r²SCAN run on NbGaGe (Cmcm, No. 63) finished: K0 = 145 GPa
r²SCAN run on SrAg2BSe4 (I222, No. 23) finished: wavelength at the reflectance minimum = 630 nm, reflectance at the local minimum of the reflection spectrum = 12 %
r2SCAN+rVV10 run on C15H14N2O3 (Cc, No. 9) finished: nearest-neighbour bond length d(H–O) = 1.00 Å, nearest-neighbour bond length d(C–H) = 1.08 Å, nearest-neighbour bond length d(C–O) = 1.24 Å, N–N nearest-neighbor distance = 1.26 Å, C–C nearest-neighbor distance = 1.38 Å
r2SCAN+rVV10 run on ordered K0.5Na0.5Cl (R-3m, No. 166) finished: ab-plane hole mass = 3.9 m_0, c-axis hole mass mh,c = 3.6 m_0
r2SCAN+rVV10 shifted to the HSE06 gap run on C16H16N2O3S (P-1, No. 2) finished: n(589 nm) at 27° from the a axis = 1.65, refractive index at 589 nm in a direction 46° from the b axis = 1.96, refractive index at 589 nm at 24° to the c axis = 2.11
r²SCAN run on Sc5Cu4Zn (P4/mmm, No. 123) finished: K0 = 93 GPa
HSE run on La8GeTe4S3 (R-3m, No. 166) finished: theoretical band-gap energy = 0.00 eV
r²SCAN run on ordered AuIn0.5Ga1.5 (P-1, No. 2) finished: ρλ figure of merit along the worst transport axis = 23.0 ×10⁻¹⁶ Ω m²